We ran HSE on Zn on In's site in bixbyite In2O3 in Ia-3 (charge 0, spin 1/2, on the In site with 6 O at a mean 2.19 Å, about C2 symmetry, nucleus: In with 6 O at 2.17 to 2.22 Å, 2.22 Å from the atom with the most spin, mean of 2 alike) (remark: a lower, rearranged state exists; the isotropic part lacks core polarization) and found that its principal ¹¹⁵In hyperfine value (smallest in size) is -67.0 MHz, its principal ¹¹⁵In hyperfine value (middle in size) is -67.8 MHz and its principal ¹¹⁵In hyperfine value (largest in size) is -70.1 MHz.

We ran HSE on the S_O defect in indium gallium zinc oxide (InGaZnO4) in No. 10 (Ga and Zn ordered in rows, charge +3, spin 1/2, on the O site with 3 In and 1 Zn at a mean 2.12 Å, about C1 symmetry, nucleus: In with 6 O at 2.14 to 2.23 Å, 4.22 Å from the atom with the most spin) (remark: this charge is never the stable one; the isotropic part lacks core polarization) and found that its principal ¹¹⁵In hyperfine value (smallest in size) is -6.52 MHz, its principal ¹¹⁵In hyperfine value (middle in size) is -7.84 MHz and its principal ¹¹⁵In hyperfine value (largest in size) is 16.0 MHz.